Simulation summary

Q: What does PBEsol give for the neutral Te vacancy (site 1 of 2) in monoclinic Y4SiSbTe2 (space group P2/m, No. 10) (supercell size: 32 atoms, reference: pure elements)?
A: The formation energy is 3.79 eV.

Task: estimate the PBEsol result for a neutral Th interstitial in Rb2CaThSe4 (space group P2/m) (32-atom cell, from the pure elements).
Answer: formation energy 2.94 eV

Q: What does PBEsol give for the neutral Si vacancy in hexagonal Ni3ZnSi2 (space group P6/mmm, No. 191) (supercell size: 36 atoms, reference: pure elements)?
A: The formation energy is 2.97 eV.

Task: estimate the optB88-vdW result for a neutral Al-on-Ru antisite defect in tetragonal RuPtAl2 (space group P4/mmm, No. 123) (supercell size: 32 atoms, reference: pure elements) (remark: doubtful: it includes the strain energy of another functional's geometry).
Answer: formation energy 2.29 eV

Task: estimate the PET-OMat-S (machine-learned potential) result for a neutral Sn-on-Rh antisite (site 1 of 3) in Sr2Rh4AgSn3 (space group P-4m2) (30-atom cell, from the pure elements).
Answer: formation energy 1.44 eV

Q: What does r²SCAN+D3(BJ) give for the neutral Rh vacancy in tetragonal Mg2TiRh4In (space group P4/mmm, No. 123) (supercell size: 32 atoms, reference: pure elements)?
A: The formation energy is 2.13 eV.

Task: estimate the PBEsol result for the neutral N vacancy (site 2 of 4) in orthorhombic InAlN2 (space group Pmn2_1, No. 31) (supercell size: 32 atoms, reference: pure elements).
Answer: formation energy 2.09 eV

Task: estimate the rSCAN result for the neutral Sn vacancy in rhombohedral Pb2Sn2SSe3 (space group R-3m, No. 166) (supercell size: 32 atoms, reference: pure elements) (remark: doubtful: it includes the strain energy of another functional's geometry).
Answer: formation energy 0.94 eV

Task: estimate the WC result for a neutral H interstitial defect in orthorhombic Sc3SiS2 (space group Immm, No. 71) (supercell size: 30 atoms, reference: pure elements) (remark: doubtful: it includes the strain energy of another functional's geometry).
Answer: formation energy 0.18 eV

Q: What does r2SCAN give for neutral interstitial Cd in rhombohedral Cd8S7Se (space group R3m, No. 160) (supercell size: 48 atoms, reference: pure elements)?
A: The formation energy is 2.47 eV.

Task: estimate the HSE06 result for the neutral C vacancy in hexagonal Hf4GeC2Bi (space group P-6m2, No. 187) (supercell size: 32 atoms, reference: pure elements) (remark: doubtful: it includes the strain energy of another functional's geometry).
Answer: formation energy 3.36 eV

Q: What does PBEsol give for a neutral V-on-Ti antisite (site 2 of 3) in Ti3VSi2Ge2 (space group Pmmm) (32-atom cell, from the pure elements)?
A: The formation energy is 0.64 eV.

Q: What does PBEsol give for a neutral vanadium-on-Al antisite defect in cubic V3Al (space group Fm-3m, No. 225) (supercell size: 32 atoms, chemical potential limit: V-rich)?
A: The formation energy is -0.53 eV.

Task: estimate the vdW-DF-C09 result for the neutral Sc vacancy in rhombohedral ScZn2BiO6 (space group R3, No. 146) (supercell size: 40 atoms, reference: pure elements) (remark: doubtful: it includes the strain energy of another functional's geometry).
Answer: formation energy 13.98 eV

Task: estimate the SevenNet-0 (machine-learned potential) result for a neutral H interstitial defect in tetragonal MnGa4Al (space group I4/mcm, No. 140) (supercell size: 24 atoms, reference: pure elements).
Answer: formation energy 0.53 eV

Task: estimate the LDA result for the neutral Pb vacancy (site 1 of 3) in orthorhombic MgPb3S2Se2 (space group Pmm2, No. 25) (supercell size: 32 atoms, reference: pure elements) (remark: doubtful: it includes the strain energy of another functional's geometry).
Answer: formation energy 2.66 eV